Simulation summary

formula & case & method & remark & mean d_O-Ru at the adsorbate-surface interface [Å] & average Bader charge on each molecule's largest adsorbed fragment [e] & supercell dipole moment change from the uninhibited surface, positive when the positive end points to the vacuum [e Å] \\
\hline
disordered RuO2/Ru(0001) with 3.8 OH nm⁻², a stand-in for ruthenium's native oxide & full inhibitor layer of butylphosphonic acid (bound by BuPO3H2 + OH* → PC4H10O3* + H2O), 1.57 nm² supercell, coverage of 3.8 molecules/nm² & r2SCAN+rVV10 & one patch of a glass that a learned potential made; sensitive to the site; some protons have moved & 2.10 & -0.51 & 0.41 \\